According to SevenNet-0 (machine-learned potential), a (11-20)-oriented RbGeSbBr6 surface (P312) (10.8 Å film) has a surface energy of 0.06 J/m².

At the DFT-LDA level, a (001)-oriented AgAsS surface (Pnma) (11.8 Å film) (remark: doubtful: it includes the strain energy of another functional's geometry) shows a surface energy of 0.90 J/m².

According to HSEsol, a (110)-oriented Ti5Ru4Al surface (P4/mmm) (6.5 Å film) (remark: doubtful: it includes the strain energy of another functional's geometry) has a surface energy of 2.79 J/m².

According to rigid-ion Morse (force field), a (100)-oriented Mg2ZnO3 surface (Cmc2_1) (9.8 Å film) has a surface energy of 1.27 J/m².

At the PET-OMat-S (machine-learned potential) level, the (010) surface of Ba2ThAg2Se5 (C2/m) (8.7 Å film) shows a surface energy of 0.47 J/m².

At the r2SCAN+SOC level, a (101)-oriented Ti5ZnSb2 surface (I4/mcm) (11.4 Å film) (remark: doubtful: it includes the strain energy of another functional's geometry) shows a surface energy of 1.63 J/m².

According to HISS, a (10-10)-oriented Y2Pt3Cu surface (P6_3/mmc) (9.4 Å film) (remark: doubtful: it includes the strain energy of another functional's geometry) has a surface energy of 1.71 J/m².

At the HSE12s level, a (101)-oriented V5Cr4Zn surface (P4/mmm) (11.4 Å film) (remark: doubtful: it includes the strain energy of another functional's geometry) shows a surface energy of 2.98 J/m².

According to r2SCAN meta-GGA, the (100) surface of Ba5Sr4 (I4/mmm) (7.2 Å film) has a surface energy of 0.35 J/m².

At the HISS level, a (010)-oriented AgH3NBr surface (P2_1/m) (14.8 Å film) (remark: doubtful: it includes the strain energy of another functional's geometry) shows a surface energy of 0.07 J/m².

According to PET-OMat-S (machine-learned potential), the (001) surface of Hf3CoGe2 (Pnma) (10.3 Å film) has a surface energy of 1.61 J/m².

At the DFT-LDA level, a (11-20)-oriented ordered Hg0.25Zn0.75Se surface (P3m1) (10.1 Å film) (remark: doubtful: it includes the strain energy of another functional's geometry) shows a surface energy of 0.35 J/m².

According to GAM, a (100)-oriented Ba2HgSb2 surface (Cmc2_1) (9.7 Å film) (remark: doubtful: it includes the strain energy of another functional's geometry) has a surface energy of 0.37 J/m².

At the rev-vdW-DF2 level, the (110) surface of Ca3AgIn2 (P4/mmm) (10.5 Å film) (remark: doubtful: it includes the strain energy of another functional's geometry) shows a surface energy of 0.72 J/m².

According to GGA-PBEsol, a (10-10)-oriented Sc8Te surface (P-62m) (7.2 Å film) has a surface energy of 1.41 J/m².

At the DFT-LDA level, a (110)-oriented ordered PbSn2S1.5Se1.5 surface (P2/m) (3.6 Å film) (remark: doubtful: it includes the strain energy of another functional's geometry) shows a surface energy of 0.56 J/m².

At the r2SCAN meta-GGA level, the (100) surface of ScRhPtSn (I-4m2) (4.2 Å film) shows a surface energy of 1.35 J/m².

At the MACE-MPA-0 (machine-learned potential) level, a (100)-oriented Mn3Pd7 surface (C2/m) (6.8 Å film) (remark: not the ground state) shows a surface energy of 1.46 J/m².

At the r2SCAN meta-GGA level, the (100) surface of Ba2InO3Br (P4/nmm) (4.2 Å film) shows a surface energy of 0.66 J/m².

According to HSE12s, a (100)-oriented Nb2NiGe2 surface (C2/m) (12.8 Å film) (remark: doubtful: it includes the strain energy of another functional's geometry) has a surface energy of 2.07 J/m².

At the r2SCAN meta-GGA level, a (001)-oriented AuSn3Sb surface (P2_1/c) (11.9 Å film) shows a surface energy of 0.40 J/m².

According to r2SCAN+rVV10, a (010)-oriented Y2BiSbO8 surface (Cmmm) (3.6 Å film) has a surface energy of 1.15 J/m².

At the HSE06 hybrid DFT level, a (100)-oriented BeZnGe2As4 surface (I-42m) (11.1 Å film) (remark: doubtful: it includes the strain energy of another functional's geometry) shows a surface energy of 1.02 J/m².

At the r2SCAN meta-GGA level, the (100) surface of SrPd2Ge2 (I4/mmm) (6.6 Å film) shows a surface energy of 0.98 J/m².